First-principles data

| Formula | Symmetry | Functional | Elastic tensor component C13 [GPa] | Elastic tensor component C33 [GPa] | Elastic tensor component C44 [GPa] | VRH Poisson's ratio | Longitudinal wave speed c_L in a polycrystal [km/s] | Speed of sound (shear waves, polycrystal) [km/s] |
|---|---|---|---|---|---|---|---|---|
| MoCu2 | I4/mmm, No. 139 | hybrid DFT (HSE06) | 151.6 | 208.4 | 108.4 | 0.341 | 5.319 | 2.612 |